* Tl3BiTe4 (I4/mmm): PET-OMat-S (machine-learned potential) (remark: without LO-TO splitting) highest Γ-point phonon frequency 92 1/cm